Computed values

Calculations on one impact of a neutral 25 eV Cl atom on adsorbate-free buckled-dimer Si(100)-p(2×2) surface (target at 0 K, bombarded at normal incidence, line of incidence 1.79 Å from Si in the surface plane and 0.84 Å from Si 1.4 Å beneath it, depth zero at the highest host atom, negative on the vacuum side) with r2SCAN molecular dynamics (remark: one trajectory, not a mean) yield an E$_{kin}$ of the slab at 32.5 fs of 5.02 eV, an E$_{kin}$ of the slab at 33.5 fs of 6.36 eV, an E$_{kin}$ of the slab at 62.6 fs of 13.61 eV, an E$_{kin}$ of the slab at 143.9 fs of 5.13 eV, an E$_{kin}$ of the slab at 282.7 fs of 7.92 eV and an E$_{kin}$ of the slab at 378.7 fs of 8.42 eV.
Calculations on substitutional strontium on the hafnium site complexed with substitutional sulfur on the oxygen site in baddeleyite-type HfO$_{2}$ (lowest-energy structure taken separately for each charge) with r²SCAN (remark: not checked against measurements) yield an Ω$_{rel}$ at q = 0 of 15.0 Å³, a strain derivative of the formation energy in charge state 0 under tensile biaxial strain in the (001) plane of -394 meV/% and a slope of defect formation energy vs. axial tensile strain, uniaxial stress in the [100] direction, q = 0 of -127 meV/%.
Calculations on iridium diffusion via vacancies in TiSi$_{2}$ [Fddd] (from substitutional Ir on the Si sublattice plus an Si vacancy, the most stable pair having Ir on an Ti site, lattice parameters a < b < c, chemical-potential rich limits set by the pure elements or by vacancies forming spontaneously, other phases neglected) with PBEsol on r2SCAN geometries (remark: the same calculation in r2SCAN missed its lab check; diffusion in real samples may be far faster) yield an E$_{a}$ for diffusion, equilibrium c$_{v}$, Ti-rich of 2.07 eV and an E$_{a}$ for diffusion, equilibrium c$_{v}$, Si-rich of 3.07 eV.
With GGA-PBEsol, we obtain for Ag adatom on clean wz-ZnO(10$\bar{1}$0), single-adatom limit (remark: the same calculation in r2SCAN+rVV10 missed its lab check on metal adatoms) an adatom adsorption energy E$_{ads}$ (gas-phase atom as zero, negative if bound) of -1.188 eV.
Calculations on one Cd atom on suspended single-layer h-BN with a 21.8° tilt GB made of 5-7 rings, N-N bonded (adsorption minimum, atom coming from beneath the sheet) with r2SCAN+rVV10 yield a Cd Bader charge of 0.03 e, a local magnetic moment on the Cd atom from Hirshfeld partitioning of 0.00 μ_B, a net spin moment of 0.0 μ_B, a shortest Cd-N distance of 3.39 angstrom and a shortest Cd-B distance of 3.66 angstrom.
Calculations on an In atom (with a share of the trapped electrons; neighbours O at 2.14, 2.15 and 2.20 Å; nearest metal Zn at 2.58 Å; 1.81 Å from the defect) at an O vacancy (charge 0; the missing O was bonded to 2 In and 2 Zn; nearest metals In at 1.8 Å, Zn at 1.8 Å, Zn at 2.5 Å, In at 2.7 Å and Zn at 3.1 Å) in amorphous oxide of In and Zn in the atomic ratio 1:2 with HSE06 on r2SCAN geometries (remark: such values missed their lab check, which had only other elements; a learned potential made the glass) yield an indium-115 quadrupolar coupling C_Q of 431 MHz and an EFG tensor asymmetry of 0.45.
With RPBE//r2SCAN+rVV10, we obtain for the reaction Be (adatom) + Ga (top layer) → Be (top layer) + Ga (adatom) (an adatom's exchange into the top layer) on adsorbate-free GaP(110) (lateral cell area of 1.25 nm²) (remark: not checked against measurements) a reaction energy, E(products) − E(reactants) of -1.33 eV.
Calculations on the thermal ALD cycle Ir(CH$_{2}$CHCH$_{2}$)$_{3}$ / purge / N$_{2}$H$_{4}$ / purge for Ir on Ir(211) (doses: 10 Pa for 2 s then 100 Pa for 10 s, with 5 s purges) with a mean-field microkinetic model on RPBE//rev-vdW-DF2 (worse than guessing on published processes) (remark: this model missed its lab check; every site acts as a step edge in the model; the precursor already loosens a ligand as it lands; the model has no sink for the precursor's carbon, so any that stays limits growth; no growth of Ir, with solid C favoured; that may be false, as this functional puts deposition too far uphill; not yet steady) yield a net Ir loading per cycle at T = 100 °C of 0.028 atoms/nm².